Calculated properties

With PBEsol + spin-orbit coupling, we obtain for HfGeSe (P4/nmm) a phonon energy below which half of the resistivity at 77 K lies of 16 meV.
With r2SCAN + spin-orbit coupling, we obtain for orthorhombic CuS₂F (C222₁) (remark: The undoped crystal's own electrons and holes change the coefficient by 10 μV/K or more up to 10²¹ per cm³ at 300 K, up to 10²¹ at 600 K and up to 10²¹ at 900 K, and the second set's often at heavier doping and lower temperature too. Those values, of which some even have their sign reversed, hang on the overlap, and on giving electrons and holes the same relaxation time. r2SCAN can close a real gap. HSE06 gives these bands no gap) a undoped Seebeck coefficient (300 K) of -4 μV/K, a undoped Seebeck coefficient (600 K) of -8 μV/K and a undoped Seebeck coefficient (900 K) of -12 μV/K.
With r2SCAN, we obtain for TlInS2-III (P63/mmc) a rms displacement at 298 K (Tl, c) of 0.196 Å, a rms displacement at 298 K (Tl, perpendicular to c) of 0.152 Å, a rms displacement at 298 K (In, c) of 0.147 Å, a rms displacement at 298 K (In, perpendicular to c) of 0.096 Å, a rms displacement at 298 K (S, c) of 0.133 Å and a rms displacement at 298 K (S, perpendicular to c) of 0.112 Å.
Calculations on monoclinic Na₃GaS₃ (P2₁/c) with r2SCAN yield a strongest infrared line of 370 cm-1, a strongest infrared line's intensity of 300 km/mol, a total infrared intensity of 1721 km/mol and a highest polar longitudinal frequency of 410 cm-1.
With r2SCAN, we obtain for Li4Sr3Si2N6 (C2/m) a mean on site force constant (Li) of 81 N/m, a mean on site force constant (Sr) of 116 N/m, a mean on site force constant (Si) of 496 N/m and a mean on site force constant (N) of 232 N/m.
Calculations on orthorhombic La₄O₄Se₃ (Amm2) with r2SCAN yield a rms displacement along one axis at 298 K (La) of 0.077 Å, a rms displacement along one axis at 298 K (O) of 0.088 Å and a rms displacement along one axis at 298 K (Se) of 0.106 Å.
Calculations on half-Heusler ZrIrSb with r2SCAN yield a largest shear thickness coupling k2 of 0.4 %, a largest clamped film e31f of 0.29 C/m² and a largest harvesting figure of 0.45 GPa.
With r2SCAN+rVV10, we obtain for Rb2AgSb (Cmcm) (at 300 K) a frequency below which heat is carried (50%) of 24 cm-1 and a frequency below which heat is carried (90%) of 77 cm-1.
Calculations on orthorhombic SrMg₆Zn₆ (Immm) with r2SCAN yield a resistivity at 300 K (a) of 10 μΩ cm, a resistivity at 300 K (b) of 16 μΩ cm and a resistivity at 300 K (c) of 15 μΩ cm.
Calculations on Sr3HfTi2O9 (P-3m1) with HSE06 yield an electronic permittivity of 4.60, a refractive index of 2.14, a birefringence of 0.003, a reflectance below the gap of 0.132 and an electronic polarisability of 24.6 Å³ per formula unit.
With HSE06 + spin-orbit coupling, we obtain for tetragonal Ba₂TeSe₂ (I4/mmm) a undoped conductivity over relaxation time (900 K) of 9.3e-05 ×10¹⁸ per Ω m s.
With r2SCAN, we obtain for tetragonal La₄Cu₄O₄SeS₃ (P4mm) a nearest neighbours (La–O) of 2.36 Å, a nearest neighbours (Cu–S) of 2.40 Å and a nearest neighbours (Cu–Se) of 2.54 Å.
Calculations on hole carriers in tetragonal ordered Sr₀.₈Ca₀.₂Te (I4/mmm) with HSE06 + spin-orbit coupling yield a Seebeck coefficient at 900 K (doping 1e+18 per cm³) of 597 μV/K, a Seebeck coefficient at 900 K (doping 1e+19 per cm³) of 400 μV/K, a Seebeck coefficient at 900 K (doping 1e+20 per cm³) of 210 μV/K and a Seebeck coefficient at 900 K (doping 1e+21 per cm³) of 76 μV/K.
Calculations on orthorhombic CaIn₂Se₄ (Cccm) with r2SCAN+rVV10 yield a volume of 27.3 Å³ per atom.
With r2SCAN, we obtain for langasite-type La₃Ga₅ZrO₁₄ an elastic constant (C11) of 183 GPa, an elastic constant (C12) of 101 GPa, an elastic constant (C13) of 100 GPa, an elastic constant (C33) of 254 GPa, an elastic constant (C44) of 49.1 GPa and an elastic constant (C14) of -7.0 GPa.
With r2SCAN, we obtain for orthorhombic MgZn₂CrN₄ (Pmn2₁) a rms displacement along one axis at 0 K (Mg) of 0.052 Å, a rms displacement along one axis at 0 K (Zn) of 0.042 Å, a rms displacement along one axis at 0 K (Cr) of 0.034 Å and a rms displacement along one axis at 0 K (N) of 0.053 Å.
Calculations on hexagonal LaSF (P6₃/mmc) with r2SCAN yield an electron Frohlich coupling of 1.87, an electron polaron binding of 76 meV, an electron polaron mass of 0.72 m_e, a hole Frohlich coupling of 2.09, a hole polaron binding of 86 meV and a hole polaron mass of 0.93 m_e.
With r2SCAN, we obtain for rhombohedral Zn₃In₂Te₆ (R3) (remark: signs depend on the cell's orientation) a second-harmonic coefficient (d33) of 122 pm/V, a second-harmonic coefficient (d31) of -31.0 pm/V, a second-harmonic coefficient (d11) of 14.1 pm/V and a second-harmonic coefficient (d22) of -0.73 pm/V.
With r2SCAN, we obtain for tetragonal BaNb₄O₆ (P4/mmm) a phonon energy below which half of the resistivity at 77 K lies of 22 meV.
With HSE06, we obtain for tetragonal CsMnAs (P4/nmm) an electronic permittivity of 7.07, a refractive index of 2.66, a birefringence of 0.405, a reflectance below the gap of 0.206 and an electronic polarisability of 13.5 Å³ per formula unit.
With r2SCAN, we obtain for monoclinic La₂SiO₅ (C2/c) a static dielectric constant of 13.3.
Calculations on Sn3(PO4)2 (P21/c) with r2SCAN yield a strongest infrared line of 1009 cm-1, a strongest infrared line's intensity of 1399 km/mol, a total infrared intensity of 10590 km/mol and a highest polar longitudinal frequency of 1154 cm-1.
With r2SCAN, we obtain for orthorhombic MgAlON (Pca2₁) a largest longitudinal e of 1.59 C/m², a largest longitudinal d of 8.9 pC/N, a largest shear d of 11.2 pC/N, a size of hydrostatic d of 1.0 pC/N, a largest longitudinal g of 99.5 mV m/N and a largest thickness coupling k2 of 12.0 %.
Calculations on monoclinic Ta₂O₅ (Cm) with r2SCAN yield a largest longitudinal e of 1.56 C/m², a largest longitudinal d of 5.7 pC/N, a largest shear d of 10.3 pC/N, a size of hydrostatic d of 2.2 pC/N, a largest longitudinal g of 19.9 mV m/N and a largest thickness coupling k2 of 2.5 %.